Compound & Space group & Method & Result \\
\hline
Sr2V3O9 & Cc & DFT (r2SCAN) & density 4.23 g/cm³; energy above competing phases -3 meV/atom; cohesive energy 6.04 eV/atom \\
tetragonal AgIn₃P₂Te₂ & P4̄m2 & r²SCAN+rVV10 & net magnetic moment 0.00 μB per atom \\
wurtzite InN & P63mc & r²SCAN+rVV10 & net magnetic moment 0.00 μB per atom \\
Fe2HfAl & Fm-3m & DFT (r2SCAN) & formation energy -0.17 eV per atom \\